Computed values

[rev-vdW-DF2] bare Cu(111) surface, ordered monolayer of the thiol C8H18S (R-SH → RS* + ½ H2, R = octyl), 3.64 molecules per nm², 1 per cell (remark: this kind of calculation missed its lab check; without the metal adatoms that real thiolates bind): film thickness from the topmost atom of the uncoated substrate to the topmost atom of the monolayer, ignoring hydrogen = 8.2 angstrom